Computed values

Crystal & Space group & Theory & Calculated E$_{gap}$ [eV] \\
\hline
AuO$_{8}$ScW$_{2}$ & C2/c, monoclinic & HSE06 & 2.53 \\